Simulation summary

Crystal & Symmetry & System & experiment & Functional & Remark & Result \\
\hline
V2Se3 & R-3c & - & - & r²SCAN & - & D(E) averaged from about 0.2 eV below to about 0.2 eV above E$_{F}$ 0.831 states/eV per atom \\
Cd$_{2}$GeO$_{4}$ (cadmium orthogermanate) & I4/mmm & - & - & r²SCAN & doubtful & directionally averaged hole effective mass (harmonic mean) 1.631 m_0 \\
ordered Ca$_{0.2}$Sr$_{0.8}$O & C2/m & - & - & r²SCAN & - & average distance from the Ca site to its 6 nearest neighbors 2.485 Å \\
VCoFe & P4/nmm & - & - & LDA & - & theoretical band gap E$_{g}$ 0.00 eV \\
D019 Fe$_{3}$Ge & P6$_{3}$/mmc & spiral order, spins rotating in 90° steps & - & PBEsol & - & average nearest-neighbor distance ⟨d$_{NN}$⟩ 2.481 Å \\
ordered HfS$_{1.5}$Se$_{0.5}$ & C2/m & - & - & r²SCAN+D3(BJ) & - & average volume per atom 23.5 A^3/atom \\
P & R-3m & - & P (black phosphorus, Cmce): band gap 0.3 eV (bulk) & PBE0 & - & theoretical band gap E$_{g}$ 4.37 eV \\
intermetallic CsSrBi & P4/nmm & at 3 gigapascals & - & PBEsol+D3(BJ) & - & directionally averaged hole effective mass (harmonic mean) 0.565 m_0 \\
TiMoCo8Al2 & P3m1 & - & - & SevenNet-l3i5 (machine-learned potential) & - & bulk modulus 189 GPa \\
Cs$_{4}$F$_{3}$Br & Pmmm & - & - & HSE06 & - & unit-cell parameter a 4.425 Å; cell parameter along the b axis 6.685 Å; c lattice constant 9.202 Å; density ρ 4.078 g cm⁻³; average nearest-neighbor distance ⟨d$_{NN}$⟩ 3.082 Å \\
Fe3Pt2Pd3 & P-4m2 & +1.5% biaxial strain in the (001) plane & - & r²SCAN & - & net magnetization 1.40 μB/atom \\
Cu$_{3}$SbS$_{4}$ & Amm2 & Ima2 ordered phase & - & SevenNet-l3i5 (machine-learned potential) & - & bulk modulus 58 GPa \\